{"formula": "monoclinic In3Ga2N2Sb3", "sg": "C2", "xc": "DFT-r2SCAN", "volume [Å³/atom]": 23.4}
{"formula": "monoclinic CrZrN2", "sg": "C2/m", "case": "ferromagnetic alignment", "xc": "DFT-HSE06", "net moment [μB/atom]": 0.55}
{"formula": "monoclinic CuBSSe", "sg": "Cc", "case": "(100) plane strained biaxially by +1.6%", "xc": "DFT-r2SCAN", "median energy of the optical transitions [eV]": 5.384, "energy relative to the unstrained cell [meV/atom]": 5.378, "mean in-plane stress, positive in tension [GPa]": 3.519}
{"formula": "cubic hafnium silicate", "sg": "F-43m", "case": "+1.2% uniaxial deformation along [110]", "xc": "DFT-r2SCAN", "static permittivity": 3.7, "expt.": "unstrained HfSiO4 (amorphous): static permittivity 11"}
{"formula": "tetragonal Li2InGaSe4", "sg": "I-42m", "xc": "DFT-r2SCAN", "lowest optical phonon at the zone centre (negative if imaginary) [cm⁻¹]": 57.52}
{"formula": "triclinic Ag3AuSb4Te4", "sg": "P1", "case": "ordered, space group Cm", "xc": "HSE12s", "calculated band gap [eV]": 0.00}
{"formula": "monoclinic Ag2LaSbTe3S", "sg": "Pm", "case": "in the Na2LaSbTe3S lattice", "xc": "evGW@r2SCAN", "calculated smallest direct gap [eV]": 1.610}
{"formula": "monoclinic CuScAlSe2Te2", "sg": "C2", "xc": "DFT-r2SCAN", "volume [Å³/atom]": 28.0}
{"formula": "C15 ScIr2", "sg": "Fd-3m", "case": "in the UIr2 lattice", "xc": "DFT-r2SCAN", "bulk modulus [GPa]": 172}
{"formula": "tetragonal MnCo2Tl3", "sg": "P4/mmm", "xc": "HSEsol", "remark": "doubtful", "volume [Å³/atom]": 19.7}
{"formula": "tetragonal Zr3As", "sg": "I-4", "xc": "PET-OMat-S (machine-learned potential)", "elastic constant C44 [GPa]": 58.15, "Poisson's ratio (Hill average)": 0.275, "longitudinal speed of sound in a polycrystal [km/s]": 5.306, "transverse speed of sound in a polycrystal [km/s]": 2.954, "elastic Debye temperature [K]": 355.6}
{"formula": "monoclinic ZnHg4Se2Te3", "sg": "Cm", "xc": "PBE0", "calculated smallest direct gap [eV]": 0.526}
{"formula": "Sb5Te2", "sg": "I4/mmm", "xc": "PET-OMat-S (machine-learned potential)", "remark": "doubtful: it includes the strain energy of another functional's geometry", "energy of formation [eV/atom]": 0.20}
{"formula": "La3ScBiSb3", "sg": "Amm2", "xc": "DFT-r2SCAN", "volume [Å³/atom]": 33.3}
{"formula": "tetragonal RuPtPdSi3", "sg": "P4mm", "xc": "DFT-PBEsol", "energy of formation [eV/atom]": -0.41}
{"formula": "NiAl3", "sg": "Pmmm", "case": "-2.4% biaxial strain in the (010) plane", "xc": "v2-sregTM", "density of states within about 0.2 eV of the Fermi level [states/eV per atom]": 0.420, "mean Fermi velocity [10⁵ m/s]": 7.058}